Calculated properties

Formula & Space group & System & Functional & Remark & Result \\
\hline
α-quartz SiO$_2$ & P3$_2$21 & substitutional B impurity at the O site ($\mathrm{B_{O}}$) & DFT-r2SCAN & this charge state isn't settled & nearest-neighbor B-O distance (charge state +3) 1.47 Å; off-centre displacement of the B atom at charge +3 3.27 Å; nearest-neighbor B-O distance (charge state +1) 1.35 Å; off-centre displacement of the B atom at charge +1 0.67 Å; nearest-neighbor B-Si distance (charge state 0) 1.92 Å; off-centre displacement of the B atom at charge 0 0.33 Å \\
H-adsorbed Pt(111) (θ = 5.0 H/nm², initially adsorbate-free surface) & - & 0.80 nm² cell & RPBE//r²SCAN+rVV10 & r2SCAN+rVV10 missed its lab check on level shifts; r2SCAN+rVV10's magnetism here may be an artefact & surface work function 5.34 eV; Δφ vs. the unmodified surface -0.16 eV \\
[MoCl(OH)$_2$(H$_2$O)$_3$] in aqueous solution & - & octahedral, quartet & ωB97M-V/SMD//B3LYP-D4 with no outer waters & - & Mo charge in Knizia's intrinsic atomic orbital scheme 1.35 e; IAO charge on the Cl ligand -0.63 e; mean q$_{IAO}$ per H₂O ligand 0.16 e; IAO group charge averaged over the hydroxide ligands -0.60 e; most positive IAO partial charge among the hydrogen atoms 0.438 e; spin population on Mo 2.80 \\
aqueous cleavage of the Si-Si bond of SiH(OSiH3)(SiH3)-SiH3 (a cluster model of silicon's native oxide) by F⁻ & - & 3 further explicit waters, etchant at 1 mol/L, an alternative to the lowest path found, associative path & LC-ωPBE-D3(BJ)/SMD//B3LYP-D4 & this method missed its lab check; rough, as a constrained structure stands in for a saddle & Gibbs free energy barrier at 25 °C (largest rise from the reactants or any preceding minimum) 90.2 kJ mol⁻¹ \\
cubic Sc2O3 & Ia-3 & interstitial H next to interstitial H, in its lowest form at each charge & DFT-r2SCAN & not checked against measurements & lowest eigenvalue of the elastic dipole tensor in charge state 0 (positive for lattice expansion) 3.1 eV; median of the three elastic dipole tensor eigenvalues for the defect with charge 0 (positive when the crystal tends to expand) 5.3 eV; elastic dipole tensor, max. principal value (q = 0, > 0 for expansion) 6.2 eV \\
C vacancy near the interface of SiO2 on 4H-SiC(11-20) & - & 5.3 Å into the 4H-SiC from interface 2, at a site bonded to 4 Si & DFT-HSE06 & one site in one model & spin-only total magnetic moment of the supercell, charge state 0 0.00 Bohr magnetons; shortest Si-Si distance across the vacancy in charge state 0 2.72 Å \\
amorphous indium gallium zinc oxide with an atomic ratio of In:Ga:Zn = 5:1:6 & - & O atom (bonded to 3 In and 1 Zn; 3.36 Å from the defect) at interstitial H (charge -1; as a hydroxyl; nearest metals In at 2.2 Å, Zn at 2.4 Å, Zn at 2.5 Å, In at 2.5 Å and In at 2.9 Å) & DFT-r2SCAN & such values missed their lab check; a learned potential made the glass; metals trap two of the electrons, and in HSE06 such forms are almost never as stable as charge +1; includes a lasting rearrangement of the glass & ¹⁷O quadrupole coupling C_Q (eQV_zz/h) -1.49 MHz; quadrupole asymmetry parameter η 0.68 \\
hafnium zirconium oxide (HfZrO$_4$) & P2$_1$ & substitutional Au impurity at the Zr site ($\mathrm{Au_{Zr}}$), an ordered alloy & DD-RSH-CAM & - & E$_{ZPL}$ (electron capture, initial charge -1) 3.41 eV; relaxation energy for electron capture in charge state -1 1.51 eV; ⟨ħω⟩ (e⁻ capture, initial q = -1) 75 meV; lower bound on the electron–phonon coupling strength (Huang–Rhys S) for electron capture at defect charge -1 20.1; configuration-coordinate crossing-point barrier for electron capture by the -1 charge state 0.60 eV; luminescence peak if a centre of charge -1 captures an electron radiatively 1.90 eV \\